First-principles data

- InAlO3 (Cm), neutral In vacancy (4-fold site), 30-atom cell, from the pure elements: PET-OMat-S (machine-learned potential) energy of formation 7.00 eV
- Cu-Ga compound Cu$_3$Ga (P6$_3$/mmc, #194), neutral V$_{\mathrm{Ga}}$, 24-atom supercell, Ga-rich conditions: r2SCAN (remark: doubtful: it includes the strain energy of another functional's geometry) energy of formation 1.94 eV
- marcasite FeTe2 (Pnnm), neutral Li interstitial, 24-atom cell, Te-rich: PBEsol energy of formation 0.28 eV
- zirconium tin telluride ZrSnTe$_4$ (P2/m, #10), neutral Sn$_{\mathrm{Te}}$ (next to 2 Sn and 1 Zr), 24-atom cell, μ$_i$ = μ$_i$(pure element): PBE+D3(BJ) energy of formation 0.29 eV
- BiCu (P63/mmc), neutral Cu-on-Bi antisite, 32-atom cell, Bi-rich: PBEsol (remark: doubtful: it includes the strain energy of another functional's geometry) energy of formation 0.83 eV
- hafnium tantalum carbide HfTaC$_2$ (P4/mmm, #123), neutral Hf$_{\mathrm{Ta}}$, 32-atom cell, μ$_i$ = μ$_i$(pure element): AM05 (remark: doubtful: it includes the strain energy of another functional's geometry) energy of formation -0.84 eV
- zirconium tantalum carbide ZrTaC$_2$ (R-3m, #166), neutral V$_{\mathrm{Zr}}$, 28-atom cell, μ$_i$ = μ$_i$(pure element): r2SCAN energy of formation 6.10 eV
- cadmium mercury telluride CdHgTe$_2$ (P3m1, #156), neutral V$_{\mathrm{Cd}}$, 36-atom cell, μ$_i$ = μ$_i$(pure element): r2SCAN+D4 (remark: doubtful: it includes the strain energy of another functional's geometry) energy of formation 2.58 eV
- InGa5N6 (Cm), neutral N vacancy (site 2 of 6), 36-atom cell, from the pure elements: PBEsol energy of formation 3.83 eV
- hafnium zirconium oxide Hf$_3$ZrO$_8$ (Amm2, #38), neutral V$_{\mathrm{O}}$ (site 2 of 6), 24-atom cell, μ$_i$ = μ$_i$(pure element): RPBE (remark: doubtful: it includes the strain energy of another functional's geometry) energy of formation 5.64 eV
- GeC (P3m1, #156), neutral V$_{\mathrm{Ge}}$ (site 4 of 5), 30-atom supercell, C-rich conditions: LDA (remark: doubtful: it includes the strain energy of another functional's geometry) energy of formation 8.12 eV
- SnGeSi$_{14}$ (P-42m, #111), neutral V$_{\mathrm{Si}}$ (site 3 of 5), 32-atom cell, μ$_i$ = μ$_i$(pure element): PET-OMat-S (machine-learned potential) energy of formation 2.92 eV